| Formula | Space group | System | Theory | Result |
|---|---|---|---|---|
| CoNiSi4 | P4/mmm | neutral Co vacancy, 24-atom cell | r2SCAN meta-GGA | average nearest-neighbor outward relaxation at the defect site -0.011 Å; maximum atomic displacement in the host lattice 0.221 Å |
| CaMgAsI | Pmm2 | Ge substituting for As, 1 in 8 | DFT-LDA | total spin moment ms of the cell 0.995 μB; maximum atom-resolved spin moment 0.260 μB |